First-principles data

| Crystal | System | Method | Remark | Activation entropy at 298 K and 1 bar relative to the separated reactants on the singlet surface [J/(mol K)] | Zero-point energy correction to the activation enthalpy from separated reactants (singlet pathway) [kJ/mol] |
|---|---|---|---|---|---|
| the gas-phase reaction HfI4 + Si(OCH3)(OSiH3)3 → Hf(CH3O)I3 + SiI(OSiH3)3 | second reactant: a molecular model of a methoxy group; surface modeled: silica | ωB97X-D3(BJ) | another of the model's groups binds in the highest saddle, which may lie too low | -250.1 | 7.4 |